DFT results

In2Sc4O9 in P-3c1 by HSE06 hybrid DFT -> calculated smallest valence-to-conduction band separation at the same k-point 5.47 eV, calculated electronic band gap Eg with SOC included 5.46 eV, calculated density 5.11 g/cm3, decomposition energy ΔEd (compound minus competing phases) 46 meV/atom
BiScO4 in P2/c by r2SCAN meta-GGA (remark: no self-trapped carrier was found) -> self-trapping energy EST for electrons 0.00 eV, electron self-trapping energy at a metal or metalloid site 0.00 eV